Calculations on TiGeSi2N4O2 (No. 1) with LDA (remark: doubtful: it includes the strain energy of another functional's geometry) yield an E_mix (ref. GeSiN2O and TiSiN2O, both Cc) of 8.075 meV/atom.